Computed values

Formula  Space group  Case  Functional  Remark  Calculated bandgap energy [eV]
PdAu3  C2/m  (100) facet, 4.7 Å film  GGA-PBE  -  0.00
Ba2SrCaTi4O12  I4/mmm  -  HSE06 hybrid DFT  -  3.17
ScNbSi2  Pmn21  (100) facet, 3.7 Å film  HSE06 hybrid DFT  doubtful: the step to a band edge, which was taken from another method's bands, may not hold here  0.24
luzonite-type In0.25Ga0.75P  -  -  HSE06@PBE  -  2.02